Calculated properties

Compound & Case & Method & Remark & Result \\
\hline
the reaction MoOCl3* + B* → MoOCl2* + BCl* on Mo(110) precovered with 23.2 B per nm² & 1.12 nm² cell & RPBE//rev-vdW-DF2 & - & barrier height from the separately adsorbed reactants 0.88 eV \\
oxygen-assisted abstraction CH$_{3}$OH* + O* → CH$_{3}$O* + OH* on Ru(0001) precovered with 5.9 O per nm² & simulation cell of 1.02 nm² in the surface plane & r²SCAN+rVV10//rev-vdW-DF2 & the same calculation in rev-vdW-DF2 missed its lab check on clean surfaces' barriers & barrier height from the separately adsorbed reactants 0.39 eV; reverse activation barrier from the separately adsorbed products 0.06 eV; change in transition-state energy from the clean surface, with both energies relative to the gas 0.28 eV \\
reaction Rh(C2H4)2(acac)* + O* → Rh(C2H4)2* + CH3C(O)2CHC(CH3)O* on Rh(211) precovered with 7.9 O per nm² & 1.78 nm² cell, acac: acetylacetonate & optB88-vdW//rev-vdW-DF2 & the same calculation in rev-vdW-DF2 missed its lab check on clean surfaces' barriers; the surface itself rearranges; the layer rearranges into a higher form than its reference, and a lower one may exist; the barrier may be too high, as the path starts above the reactants' lowest state; only an estimate, as no saddle converged & barrier height from the separately adsorbed reactants 3.05 eV \\